DFT results

Task: estimate the r2SCAN result for monoclinic ordered Mg0.75Hg0.25Se [Cm].
Answer: theoretical band gap 1.17 eV

Task: estimate the r2SCAN result for Pb2Cd2Sn4TeS7 [Cm] (remark: doubtful: it includes the strain energy of another functional's geometry).
Answer: energy of mixing from PbCdSn2Te4 and PbCdSn2S4 in the Imma structure 6.561 meV/atom

Task: estimate the r2SCAN result for cubic CoCrMnSi [F-43m] (remark: doubtful).
Answer: lowest optical phonon at the zone centre (negative if imaginary) 183.9 cm⁻¹

Task: estimate the PET-OMAD-S (machine-learned potential) result for the (100) surface of SrPdIn4 [P21/m] (13.2 Å film).
Answer: surface energy 0.76 J/m²